| crystal | symmetry | system | method | remark | result |
|---|---|---|---|---|---|
| gallium nitride (GaN) | P6_3mc | wurtzite structure, in biaxial tension in (11-20), equal strains in the plane, free along its normal | DFT (r2SCAN) | not checked against measurements; in r2SCAN an instability sets in before the peak | ideal biaxial strength (first maximum of the true stress) 34.7 GPa; engineering strain at the ideal biaxial strength 16 %; ideal-strength-to-biaxial-modulus ratio 0.087 |
| MoSi2(10-11) surface reaction MoOI2* → MoOI* + I* (hexagonal crystal structure, Si-terminated slab) | - | - | RPBE//rev-vdW-DF2 | the barrier may be too low, as DFT didn't follow the whole path | forward activation barrier from the adsorbed reactant 0.58 eV |
| Os | P63/mmc | dissolved Al | PBEsol on r2SCAN geometries | the same calculation in r2SCAN missed its lab check on differences between solutes | equilibrium Ea for diffusion via vacancies, from the ground-state site 6.18 eV |
| bare β-Si3N4(0001) | - | Cl atom (bonded to Zr, and to Si of the surface; one of 3 alike) of intact adsorbed ZrCl4, coverage 0.67 per nm² | r2SCAN ΔSCF on r2SCAN+rVV10 geometries | not checked against measurements; the surface is metastable, as it has a lower form | Cl 2p3/2 XPS chemical shift referenced to the Cl atom bonded to Zr in the free ZrCl4 molecule -0.64 eV; Cl 2p3/2 CLS in the initial-state approximation, relative to Cl bonded to Zr in isolated ZrCl4 molecules 0.46 eV; screening term in ΔEB(Cl 2p3/2) relative to Zr-bound Cl in ZrCl4(g) -1.10 eV |
| single K adatom on free-standing monolayer h-BN with a six-atom ring vacancy | - | - | HSE06+rVV10 on r2SCAN+rVV10 geometries | the same calculation in r2SCAN+rVV10 missed its lab check; the saddle is unconfirmed | energy at the penetration transition state, referenced to the free atom -3.26 eV; relative energy of the pass-through transition state (zero: adatom on pristine sheet) -3.07 eV |
| In2Li3 | R-3m | r2SCAN structure | LAK | - | areal ballistic conductance for transport normal to the (0001) plane 0.373 ×10¹⁵ S/m²; areal ballistic conductance for transport normal to the (10-10) plane 0.461 ×10¹⁵ S/m²; areal ballistic conductance for transport normal to the (11-20) plane 0.462 ×10¹⁵ S/m²; areal ballistic conductance for transport normal to the (10-11) plane 0.443 ×10¹⁵ S/m² |
| F_P substitutional impurity in free-standing 2D black phosphorus (phosphorene) | - | - | r2SCAN+rVV10 | - | equilibrium charge state at midgap 0.00 e |
| silicon (Si) | Fd-3m | PKA on the Si sublattice, bonded to 4 Si, 144-atom cell at 0 K, kicked about 3° off [110], 37° from pointing at a bonded neighbour, on a line that passes 0.2 Å from the Si atom 3.8 Å ahead, one trajectory after a recoil of 14.3 eV | r2SCAN molecular dynamics | - | potential energy increase ΔU with respect to the ideal lattice after 3.42 fs 0.78 eV; potential energy increase ΔU with respect to the ideal lattice after 5.78 fs 2.13 eV; potential energy increase ΔU with respect to the ideal lattice after 8.3 fs 3.84 eV; potential energy increase ΔU with respect to the ideal lattice after 11.06 fs 4.99 eV; potential energy increase ΔU with respect to the ideal lattice after 17.31 fs 4.45 eV; potential energy increase ΔU with respect to the ideal lattice after 25.85 fs 6.26 eV |
| single-layer MoS2 with 2.9 adsorbed H atoms per nm² | - | removal of one surface atom as SH(g), 1.40 nm² cell | RPBE//r2SCAN+rVV10 | not checked against measurements; an upper bound | lowest removal energy found among the sites, with any ligands supplied by the surface -1.13 eV |
| thermal Ru ALD on Ru(10-15) (Ru(acac)3 + NH3) | - | doses: 10 Pa for 2 s then 100 Pa for 10 s, with 5 s purges, acac: acetylacetonate | a mean-field microkinetic model on RPBE//rev-vdW-DF2 (worse than guessing on published processes) | this model missed its lab check; every site acts as a step edge in the model; the precursor already loosens a ligand as it lands; the model has no sink for the precursor's carbon, so any that stays limits growth; no growth of Ru, with solid C favoured; that may be false, as this functional puts deposition too far uphill | net growth per cycle of ruthenium at a deposition temperature of 100 °C 0.00 atoms/nm² |
| the gas-phase abstraction Cu(iPr-amd) + H → Cu(CH3CH(CH3)NC(CH3)NC(CH3)CH3) + H2 | - | iPr-amd: N,N'-diisopropylacetamidinate | ωB97M-V//ωB97X-D3(BJ) | this method missed its lab check on activation energies | enthalpy barrier at 298 K with respect to the free reactants on the doublet potential energy surface -73.1 kJ mol⁻¹ |
| t-Hf0.5Zr0.5O2:Sc (P42/nmc) with 6.25% Sc on the cation sublattice and 1.56% charge-compensating V_O on the O sublattice | - | clamped to the polar phase's (111) plane at +1% biaxial strain, in its own lowest orientation, one quasi-random Hf15Zr15Sc2O63 cell | r2SCAN+rVV10 | not checked against measurements | pseudocubic lattice parameter, shortest axis 5.084 angstrom; intermediate edge length of the pseudocubic cell 5.085 angstrom; longest pseudocubic axis 5.188 angstrom |
| amorphous InGaZnO4 (cooled at 3 K/ps) | - | O atom (bonded to 2 Ga and 1 Zn; 2.75 Å from the defect) at an O vacancy holding two H (charge +2; as one H on metal and a hydroxyl; the missing O was bonded to 1 In, 1 Ga and 2 Zn; nearest metals Ga at 1.9 Å, Zn at 2.1 Å, Zn at 2.5 Å, In at 2.6 Å and Ga at 3.5 Å) | HSE06 on r2SCAN geometries | such values missed their lab check; a learned potential made the glass; includes a lasting rearrangement of the glass | ¹⁷O C_Q 4.42 MHz |
| amorphous In-Ga-Zn oxide (In:Ga:Zn = 1:3:2) | - | Zn atom (neighbours O at 1.96, 1.97 and 1.98 Å; H at 1.69 Å; nearest metal Ga at 3.27 Å; 1.69 Å from the defect) at interstitial H (charge -1; as H on metal; nearest metals Zn at 1.7 Å, Zn at 2.1 Å, Ga at 2.5 Å, In at 3.2 Å and Zn at 3.4 Å) | HSE06 on r2SCAN geometries | such values missed their lab check; a learned potential made the glass; usually not the lowest form at this charge | ⁶⁷Zn quadrupolar coupling constant C_Q 6.6 MHz; electric field gradient asymmetry parameter 0.64 |
| gas-phase reaction HfH4 + H2S → HfH3(SH) + H2 | - | - | ωB97M(2)//PBE0-D3(BJ) | not checked against measurements | ΔH_298K for the reaction -145.5 kJ mol⁻¹ |
| NiAs-type CuSn | P63/mmc | (10-11) top surface, current along [-12-10], single crystal with fully diffuse surfaces | r2SCAN + a Boltzmann size-effect model | not checked against measurements; its bulk resistivity comes from a calculation that missed its lab check | ρ_film (5 nm, 295 K) 14.0 μΩ cm; ρ_film (10 nm, 295 K) 9.86 μΩ cm; ρ_film (20 nm, 295 K) 7.62 μΩ cm |
| W(100) without adsorbates | - | one impact of a neutral 8 eV He atom, incident along the normal, on a line that passes 0.93 Å from W at the top and 1.44 Å from W 1.5 Å below the top, slab at 0 K, depths below the host's highest atom, negative above it | r2SCAN molecular dynamics | one trajectory, not a mean | distance from the projectile to the nearest atom at 0.7 fs 3.50 angstrom; distance from the projectile to the nearest atom at 4 fs 2.88 angstrom; distance from the projectile to the nearest atom at 7.3 fs 2.27 angstrom; distance from the projectile to the nearest atom at 10.7 fs 1.70 angstrom; distance from the projectile to the nearest atom at 14.7 fs 1.35 angstrom; distance from the projectile to the nearest atom at 15.4 fs 1.37 angstrom |
| Pca2₁ Hf0.5Zr0.5O2 with 3.12% Ca on cation sites, compensated by vacancies on 1.56% of O sites | - | (111) film at 0% biaxial strain, one quasi-random Zr16Hf15CaO63 cell, single domain, axis 1 the long one and 3 along the polarization as counted from fluorite | r2SCAN+rVV10 | - | clamped-ion piezoelectric constant e33 0.60 C/m²; internal-strain part of the piezoelectric stress constant e33 -1.97 C/m²; C33 at fixed internal atomic coordinates 430 GPa |
| HfZrO4 | Pc | Pt on Hf's site, net spin 0 μB at charge 0 and 1 μB at charge -1 | HSE06 + one-dimensional multiphonon theory | the host also self-traps holes; other routes probably dominate; depends on where the coupling is taken; such values missed their lab check badly, and real capture can be far faster | hole capture cross-section σp at 300 K via direct multiphonon emission, defect charge q = -1 before capture 1.9e-18 cm²; hole capture cross-section σp at 150 K via direct multiphonon emission, defect charge q = -1 before capture 7.2e-19 cm²; hole capture cross-section σp at 450 K via direct multiphonon emission, defect charge q = -1 before capture 7e-18 cm²; nonradiative hole capture coefficient at 300 K, direct multiphonon emission, for a centre initially in charge state -1 1.4e-11 cm³/s; activation energy of the hole capture cross section near 300 K for charge state -1 0.07 eV |
| 4H-silicon carbide | - | nitrogen–hydrogen defect pair (N_{i}–H_{i}), net spin 1 μB at charge +1 and 0 μB at charge 0 | DD-r2SCAN | such values missed their lab check | PL FWHM (0 K, electron capture, initial charge +1) 0.51 eV |
| amorphous Si40O40N18C10H14 cell representing SiOCN with 11 at.% H | - | one N2 molecule, at one cell's bottleneck, in a ring of 7 Si, 2 N and 5 O atoms, centred 1.76 Å from the nearest atom of the undisturbed glass, closest contact N to O 2.38 Å | rev-vdW-DF2 on r2SCAN+rVV10 geometries | not checked against measurements; the glass is a bond-switching model; for the intact gas, which may also react with the glass | ETS − E_gas for permeation (TS: highest point of the easiest path through the glass, gas: free-gas reference state) 2.22 eV; activation energy for diffusion, from the most stable site to the top of the easiest path through the glass 2.54 eV |
| amorphous In-Ga-Zn oxide (In:Ga:Zn = 2:1:2) | - | Ga atom (bonded to 5 O; 2.32 Å from the defect) at interstitial H (charge -1; as a hydroxyl; nearest metals Ga at 2.3 Å, In at 2.4 Å, Zn at 2.7 Å, In at 2.7 Å and Zn at 2.8 Å) | DFT (r2SCAN) | such values missed their lab check; a learned potential made the glass; it may ionize in a larger cell; metals trap two of the electrons, and in HSE06 such forms are almost never as stable as charge +1 | ⁷¹Ga NMR quadrupolar coupling parameter C_Q -41.2 MHz; electric field gradient asymmetry parameter 0.42 |
| germanium (Ge) | - | beryllium diffusing interstitially, path: the lowest for long-range travel, charge +2 | hybrid DFT (HSE06) | the same calculation in r2SCAN missed its lab check | hydrostatic component of the migration elastic dipole, saddle vs orientation-averaged minimum, positive for lattice expansion -1.4 eV |
| gas-phase ion-pair formation e⁻ + SrMe2 → SrMe⁺ + CH3⁻ + e⁻ | - | - | CCSD(T)//ωB97X-D3(BJ) | not checked against measurements | thermochemical reaction threshold ΔE(0 K) 7.08 eV |